Computed values

RPBE against the same mixture relaxed again gives La5Ag2Sb (#140) (compare: mixture) a RPBE energy relative to the mixture of competing phases of 33 meV/atom. r2SCAN gives Bi8Al2CrSi9O36 (#6) a shear modulus G of 39 GPa and a Young's modulus of 96 GPa. r2SCAN+rVV10 gives Cs3Ga2BTe2S4 (#2) (remark: with most of the surface rearranged) a flatness of the Wulff construction of 1.55 and an area fraction of the dominant facet family in the Wulff shape of 26 %. HSE06 predicts that Li2CaAl2O2N2 (P42/m) has a calculated energy band gap of 4.98 eV. r2SCAN gives potassium ditungstate (#18) a ΔEf of -2.39 eV atom⁻¹. r2SCAN gives ZnGeN2 (I-42d) a mass density of 6.09 g/cm³, an E_hull (compound itself excluded from the hull) of 6 meV/atom and a cohesive energy of 4.06 eV atom⁻¹. r2SCAN gives CaRhO3 (#12) a ΔEf of -1.79 eV atom⁻¹. r2SCAN gives MgTaRuIr (#216) a mass density of 13.67 g/cm³, an E_hull (compound itself excluded from the hull) of -70 meV/atom and a cohesive energy of 6.41 eV atom⁻¹. r2SCAN+rVV10 gives HgBe3Te4 (21-30) (#186) a surface energy σ of 0.39 J m-2. rev-vdW-DF2 predicts that Bi4InSe7 (#164) has a cell volume per atom of 28.4 A^3/atom. r2SCAN gives CaGaI3 (#62) a calculated energy band gap of 3.30 eV. r2SCAN predicts that dilute-limit Cu incorporation in ScZr2N3 (#71) has a Cu solution enthalpy of 1.32 eV, an enthalpy of solution of Cu at saturation of 1.32 eV, a misfit volume of Cu of 0.0 Å3 and a solution enthalpy difference (at saturation minus from the element) of 0.00 eV.